Calculated properties

Calculations on the (001) surface of C54 TiGe2 in Fddd (10.9 Å film) with LDA yield an E_surf of 1.86 J m⁻². Calculations on the tetragonal CePdAl3 (100) surface in I4mm, tetragonal (4.3 Å film) with MS-PBEl (remark: doubtful: it includes the strain energy of another functional's geometry) yield an E_surf of 1.42 J m⁻². With HSE06, we obtain for the tetragonal Cu2CoBr4 (101) surface in I-42m, tetragonal (9.9 Å film) an E_surf of 0.07 J m⁻². With optB88-vdW, we obtain for the monoclinic Hf2Nb3C2N3 (100) surface in C2/m, monoclinic (18.4 Å film) (remark: doubtful: it includes the strain energy of another functional's geometry) an E_surf of 3.91 J m⁻². With HSE06, we obtain for the hexagonal NaGeP (10-10) surface in P63mc, hexagonal (12.5 Å film) an E_surf of 0.88 J m⁻². With PBEsol, we obtain for the monoclinic ScInAlN3 (010) surface in C2/c, monoclinic (14.0 Å film) an E_surf of 2.24 J m⁻². Calculations on the monoclinic La3Rh2In3 (010) surface in C2/m, monoclinic (11.9 Å film) with r2SCAN yield an E_surf of 1.16 J m⁻². Calculations on the trigonal Ti3Cu4Al2 (11-20) surface in P-3m1, trigonal (4.2 Å film) with PBEsol yield an E_surf of 1.91 J m⁻². With r2SCAN, we obtain for the orthorhombic Y2Co2Ga (100) surface in Cmmm, orthorhombic (7.4 Å film) (remark: doubtful) an E_surf of 1.47 J m⁻². Calculations on the (001) surface of Sc2Ti2CBi2 in I4/mmm (14.9 Å film) with PET-MAD-S 1.6 (machine-learned potential) yield an E_surf of 0.49 J m⁻². Calculations on the (110) surface of Ti3CuZn2 in P4/mmm (5.9 Å film) with PET-OMat-S (machine-learned potential) yield an E_surf of 1.63 J m⁻². Calculations on the orthorhombic Ir5Rh4 (001) surface in Immm, orthorhombic (17.1 Å film) with rev-vdW-DF2 (remark: doubtful: it includes the strain energy of another functional's geometry) yield an E_surf of 3.29 J m⁻². Calculations on the tetragonal Ta4NbW (101) surface in P4/mmm, tetragonal (9.3 Å film) with r²SCAN+SOC yield an E_surf of 2.99 J m⁻². With PBEsol+D3(BJ), we obtain for the (11-20) surface of NaCd4P3 in R-3m (10.8 Å film) (remark: doubtful: it includes the strain energy of another functional's geometry) an E_surf of 0.95 J m⁻². With LDA, we obtain for the (001) surface of MgRh4Se8 in F-43m (5.2 Å film) (remark: doubtful: it includes the strain energy of another functional's geometry) an E_surf of 0.50 J m⁻². Calculations on the hexagonal Lu2O2Se (11-20) surface in P63/mmc, hexagonal (5.6 Å film) with MACE-MPA-0 (machine-learned potential) yield an E_surf of 1.17 J m⁻². Calculations on the (101) surface of TlAlPo2 in I4/mcm (8.1 Å film) with r2SCAN yield an E_surf of 0.34 J m⁻². With vdW-DF3-opt1, we obtain for the tetragonal V2MoAu (110) surface in P4/mmm, tetragonal (8.8 Å film) (remark: doubtful: it includes the strain energy of another functional's geometry) an E_surf of 2.26 J m⁻². With r2SCAN, we obtain for the rhombohedral CoOsF6 (11-20) surface in R-3, rhombohedral (7.8 Å film) (remark: doubtful: the reference from which the result counts may be unsound) an E_surf of 0.82 J m⁻². With PBEsol, we obtain for the monoclinic CdBiS2Cl (110) surface in C2/m, monoclinic (11.3 Å film) an E_surf of 0.34 J m⁻². With HSE06, we obtain for the tetragonal ZrAg2In (110) surface in P4mm, tetragonal (9.0 Å film) (remark: doubtful: it includes the strain energy of another functional's geometry) an E_surf of 1.16 J m⁻². With LDA, we obtain for the (11-20) surface of Fe2CoNi in R3m (4.9 Å film) (remark: doubtful: it includes the strain energy of another functional's geometry) an E_surf of 3.30 J m⁻². Calculations on the orthorhombic Hf2Ga2Al (100) surface in Fdd2, orthorhombic (11.6 Å film) with r²SCAN+SOC (remark: doubtful: it includes the strain energy of another functional's geometry) yield an E_surf of 1.78 J m⁻². Calculations on the cubic TiAuAl (110) surface in F-43m, cubic (6.4 Å film) with PET-OMAD-S (machine-learned potential) yield an E_surf of 1.86 J m⁻². With SevenNet-0 (machine-learned potential), we obtain for the (10-10) surface of CoPt2Ni3 in P-3m1 (9.1 Å film) an E_surf of 1.66 J m⁻². Calculations on the tetragonal V4CrCo (110) surface in P4/mmm, tetragonal (8.2 Å film) with PBEsol yield an E_surf of 2.94 J m⁻². With r²SCAN+rVV10, we obtain for the (010) surface of InGa2N2As in Imm2 (5.4 Å film) an E_surf of 1.19 J m⁻². With HISS+SOC, we obtain for the rhombohedral YHfP2 (11-20) surface in R-3m, rhombohedral (5.7 Å film) (remark: doubtful: it includes the strain energy of another functional's geometry) an E_surf of 1.72 J m⁻². With PBEsol+D3(BJ), we obtain for the tetragonal GaAs (100) surface in P42/mnm, tetragonal (17.3 Å film) (remark: doubtful: it includes the strain energy of another functional's geometry) an E_surf of 0.68 J m⁻². In experiments on GaAs (F-43m), the surface energy is 0.87 J/m² ((110) face, fracture energy, fracture experiments). Calculations on the hexagonal Mg3RuPd2Sn3 (10-10) surface in P-62m, hexagonal (19.7 Å film) with HISS (remark: doubtful: it includes the strain energy of another functional's geometry) yield an E_surf of 1.09 J m⁻². With r²SCAN+rVV10+SOC, we obtain for the (110) surface of BaPt2Sb2 in C2/m (9.5 Å film) (remark: doubtful: it includes the strain energy of another functional's geometry) an E_surf of 0.83 J m⁻². Calculations on the (11-20) surface of Mg4Ir2GeSi in P-6m2 (10.5 Å film) with r2SCAN yield an E_surf of 1.39 J m⁻².